Within r2SCAN+rVV10, a trigonal PtSe₂(0001)/cubic GaN(111)A junction is found to have a shortest nearest-neighbor distance across the interface of 1.81 angstrom and an interface dipole barrier of 0.0813 eV. BaZnS2 in Pnma was studied in G0W0 with spin-orbit coupling, where its calculated band gap equals 3.43 eV. Within r2SCAN+rVV10, a cubic LaRu₂(100)/hexagonal MgTe(112̄0) junction (remark: this method failed a lab check: work of separation) is found to have a work of separation (WoS) of 1.46 J m-2. the Ta(110)–rock salt-structured KCl(001) interface was studied in r2SCAN+rVV10 (remark: this method failed a lab check: a work of adhesion's change between two substrates), where its interfacial cleavage energy equals 0.370 J m-2, its work of adhesion W_ad (at most 2γ_metal) equals 0.368 J m-2 and its θ_c equals 151 °.